TiMg₂SiO₆ [R3, No. 146], -1.2% uniaxial strain along [0001]
functional: PBEsol
strain energy per atom: 1.242 meV/atom
applied uniaxial stress (σ > 0 for tension): -3.167 GPa

gold difluoride (AuF₂), two-dimensional structure
functional: r2SCAN
density of states within about 0.4 eV of the Fermi energy: 0.458 states/eV per atom